Calculated properties

Within r2SCAN+rVV10, C4H6N6S3 (C2/c) (remark: doubtful) is found to have an electron effective mass m* of 5.53 m0.